formula & space group & case & method & remark & result \\
\hline
amorphous gallium zinc oxide with an atomic Ga:Zn ratio of 5:1 & - & O atom (bonded to 2 Ga and 1 Zn; 3.61 Å from the defect) at an O vacancy (charge 0; the missing O was bonded to 3 Ga; nearest metals Ga at 1.5 Å, Ga at 1.7 Å, Ga at 2.4 Å, Ga at 3.1 Å and Ga at 3.4 Å) & r²SCAN & not checked against measurements; a learned potential made the glass; with the core hole its sign may differ & initial-state O 1s binding-energy shift (relative to its element's mean in the defect-free film) 0.20 eV; initial-state O 1s binding-energy shift (relative to the same atom without the defect) 0.06 eV \\
α-cristobalite SiO2(101) with a single-silanol density of 4.9 nm⁻² & - & band of the Hf-N stretch of NH2 bonded to Hf (mixed with the rock of NH2 bonded to Hf; one mode per cell) at the reacting site after the step O-HfI3* + NH3 → O-HfI2(NH2)* + HI (earlier: HfI4 binds at O-H and loses I as HI), 1.6 nm² supercell & PBEsol & not checked against measurements; another conformer than in r2SCAN+rVV10; the product may have lower forms & infrared intensity (per cell, field normal to the surface) 0.3 km/mol \\
atomic Cl adsorbed on Si-terminated MnP-type RhSi(011) (axes b < a < c) precovered with 4.4 PF3 per nm² & - & 1.58 nm² surface supercell & r2SCAN+rVV10//rev-vdW-DF2 & the same calculation in rev-vdW-DF2 missed its lab check on clean surfaces & adsorption energy (negative if bound) -3.47 eV; change in adsorption energy from the clean surface (positive if weaker) 0.26 eV \\
In-Ga-Zn oxide (amorphous, 2:1:3 metal atomic ratio) & - & O atom (bonded to 2 In and 2 Zn; 3.31 Å from the defect) at an O vacancy (charge 0; the missing O was bonded to 3 In and 1 Zn; nearest metals In at 1.9 Å, Zn at 2.3 Å, In at 2.4 Å, In at 2.5 Å and Zn at 2.8 Å) & LAK on r2SCAN geometries & such values missed their lab check; a learned potential made the glass; it may ionize in a larger cell & quadrupole coupling C_Q of ¹⁷O -2.26 MHz \\
breaking of the silicon-silicon bond in Si(SiH3)F2-SiH3 (a molecular model of silicon) by the HF2⁻ ion in water & - & extra explicit waters: 4, etchant: 1 M, mechanism: associative & ωB97M-V/SMD//B3LYP-D4 & this method missed its lab check & electronic energy of the reactant complex relative to the separated reactants -39.3 kJ/mol; electronic energy of the first intermediate relative to the separated reactants (adduct) -62.1 kJ/mol; electronic energy of the second transition state relative to the separated reactants (Si-F forms and H transfer) -31.4 kJ/mol; electronic energy of the second intermediate relative to the separated reactants (adduct) -55.3 kJ/mol; electronic energy of the third transition state relative to the separated reactants (Si-Si breaks) -18.9 kJ/mol; electronic energy of the third intermediate relative to the separated reactants (with the bond broken and a new group on the center) -38.1 kJ/mol \\
B(CH3)3 + CH3SH → B(CH3)2(SCH3) + CH4 protolysis transition state in the gas phase & - & reaction path with spin multiplicity 1 & ωB97X-D3(BJ) & - & B-C distance (breaking bond) 1.77 Å; B-C Mayer bond order (breaking bond) 0.79; H-S distance (breaking bond) 1.61 Å; H-S Mayer bond order (breaking bond) 0.46; B-S distance (forming bond) 2.06 Å; B-S Mayer bond order (forming bond) 0.73 \\
amorphous InGaZnO4 (cooled at 3 K/ps) & - & O atom (bonded to 2 Ga and 2 Zn; 2.78 Å from the defect) at interstitial H (charge -1; as a hydroxyl; nearest metals Ga at 2.4 Å, Ga at 2.4 Å, Zn at 2.6 Å, Ga at 3.2 Å and Ga at 3.3 Å) & r²SCAN & such values missed their lab check; a learned potential made the glass; it may ionize in a larger cell; metals trap two of the electrons, and in HSE06 such forms are almost never as stable as charge +1 & quadrupole coupling C_Q of ¹⁷O 3.20 MHz; field-gradient asymmetry η 0.40 \\
C on O's site near the interface of amorphous SiO2 on β-Ga2O3(-201) & - & 3.2 Å on the β-Ga2O3 side of interface 1 & HSE06 & one site in one model; includes a wider rearrangement of the stack; an unsure charge correction; this method missed its lab check & transition level above valence band of β-Ga2O3 (+4/-2) 2.88 eV \\
Hf & P63/mmc & vacancy-mediated migration of chromium, replacing hafnium, with a hafnium-site vacancy as its partner & r²SCAN & - & magnetic moment of Cr (in the lowest state) 3.64 μB; relaxation volume (in the lowest state) -13.5 Å³; shortest Cr-Hf distance (in the lowest state) 3.04 Å \\
[Sn(C2H8NO)2(OH)2]²⁺ in aqueous solution & - & distorted seesaw, singlet, ligand bound by 2 alcohol OH, protonated at amine N ×2 and coordinated alcohol O ×2; ligand, in any protonation state: ethanolamine & B3LYP-D4/C-PCM with no outer waters & - & O-H bond length of the most positive H 0.971 Å; zero-point energy 662.0 kJ/mol; coordination number of Sn 4 \\
additional F atom in a-Ta50Si20N30 & - & averaged over supercells, rate-determining saddle of the easiest path percolating through the periodic cell & r²SCAN & a learned potential made the glass & distance from F to the nearest host atom 2.05 Å; coordination number of F 4.3 \\
2H-MoS2 & - & chlorine dopant on a sulfur site, spin magnetic moments of 0 and 1 μB in charge states +1 and 0, respectively & r²SCAN & - & mass-weighted displacement ΔQ between the charge states (+1/0) 1.55 amu^½ Å; largest displacement of an atom between the charge states (+1/0) 0.16 Å \\
amorphous indium zinc oxide with an atomic In:Zn ratio of 1:5 & - & Zn atom (bonded to 4 O; to 5 O without the defect; 3.77 Å from the defect) at interstitial H (charge -1; as a hydroxyl; nearest metals Zn at 2.2 Å, Zn at 2.3 Å, Zn at 2.4 Å, Zn at 2.4 Å and Zn at 2.5 Å) & r²SCAN & not checked against measurements; a learned potential made the glass; metals trap two of the electrons, and in HSE06 such forms are almost never as stable as charge +1; includes a lasting rearrangement of the glass; without the cell's charged background, about 0.2 eV higher per unit of positive charge; with the core hole its sign may differ & initial-state Zn 1s binding-energy shift (relative to its element's mean in the defect-free film) -0.19 eV; initial-state Zn 1s binding-energy shift (relative to the same atom without the defect) -0.17 eV \\
Ti2N & P42/mnm & Na migration by the interstitial mechanism & RPBE on r2SCAN geometries & not checked against measurements & migration barrier (along [001]) 0.08 eV; migration barrier (in all three dimensions) 2.37 eV; solution energy at the highest saddle (against bulk Na) 6.25 eV \\
Si & - & nitrogen interstitial adjacent to antimony on a lattice site, ground-state structure at each charge state q & r²SCAN & - & relaxation volume (charge +2, Fermi level at the valence band top) 19.1 Å³; relaxation volume (charge +2, Fermi level at the conduction band bottom) 13.4 Å³; slope of the formation energy with tensile biaxial strain in the (001) plane (charge +2, Fermi level at the valence band top, minimum over orientations) -228 meV/%; slope of the formation energy with tensile biaxial strain in the (001) plane (charge +2, Fermi level at the valence band top, maximum over orientations) 17 meV/%; slope of the formation energy with tensile strain under uniaxial stress along [110] (charge +2, Fermi level at the valence band top, minimum over orientations) -118 meV/%; slope of the formation energy with tensile strain under uniaxial stress along [110] (charge +2, Fermi level at the valence band top, maximum over orientations) 78 meV/% \\
monoclinic ZrO2 & - & silicon dopant on a zirconium site adjacent to a lanthanum dopant on a zirconium site, charge -1, C1 symmetry, local vibrational mode: the 2nd highest of 3, mainly a stretch of O-Si & HSE06 at r2SCAN's lattice & its lab check passed, but had no case like this & harmonic wavenumber 891 cm-1 \\